First-principles data

When the reaction Ru(acac)2(CO)2* + H* → Ru(acac)(CO)2* + Hacac* on Ru(10-15) precovered with 8.9 H per nm² (1.69 nm² cell, Hacac: acetylacetone (enol), acac: acetylacetonate) is calculated with r²SCAN+rVV10//rev-vdW-DF2 (remark: the same calculation in rev-vdW-DF2 missed its lab check on clean surfaces' barriers; the clean surface was searched harder than the layer; DFT didn't follow the whole path; it binds differently on the clean surface; the clean surface's cell may differ in width; the clean surface's value is doubtful), the change in apparent activation energy relative to the clean surface, both measured from the gas phase is 1.56 eV.